Simulation summary

Task: estimate the transition-state theory on r2SCAN+rVV10 result for the reaction N-H* + Mo(PhEt)2 → N-Mo(PhEt)(PhEt·H)* (Mo(PhEt)2 = bis(ethylbenzene)molybdenum) on amorphous Si3N4 with 4.3 NH2 and 4.3 NH per nm² (1.16 nm² cell, gas at 10 Pa) (remark: this method missed its lab check on sticking probabilities; a lower path may exist; a structure isn't fully relaxed; crowded by its periodic images; its edge-sharing tetrahedra may be unusually reactive; one patch of a glass that a learned potential made; the product can fall back, so it assumes a further step that takes 1 s; the slab has a lower form; with estimated vibrations).
Answer: log10 of the net rate per site in s⁻¹, ignoring competing reactions (150 °C) -19.4, log10 of the net rate per site in s⁻¹, ignoring competing reactions (250 °C) -18.7, log10 of the net rate per site in s⁻¹, ignoring competing reactions (350 °C) -18.3 and log10 of the net rate per site in s⁻¹, ignoring competing reactions (450 °C) -18.0